With DFT-r2SCAN, we obtain for Ga3 Rh2 Ru1 Zr3 (P-62m) a mean interband ε2 from 800 to 2500 nm of 36. Calculations on CeNdN2 (R-3m) with DFT-r2SCAN yield a mean interband ε2 from 800 to 2500 nm of 10. Calculations on O1 Ta6 (C2/m) with DFT-r2SCAN yield a mean interband ε2 from 800 to 2500 nm of 39. With DFT-r2SCAN, we obtain for N1 Pt1 Sc3 (Pnma) a mean interband ε2 from 800 to 2500 nm of 23. Calculations on Ca4 Ge3 In1 (Pmm2) with DFT-r2SCAN yield a mean interband ε2 from 800 to 2500 nm of 8.5. With DFT-r2SCAN, we obtain for B1 Ir1 Y1 (P-6m2) a mean interband ε2 from 800 to 2500 nm of 22. With DFT-r2SCAN, we obtain for Al1 N1 Ti3 (C2/m) a mean interband ε2 from 800 to 2500 nm of 38. With DFT-r2SCAN, we obtain for As2 Nb1 Ni4 (P42/mnm) a mean interband ε2 from 800 to 2500 nm of 43.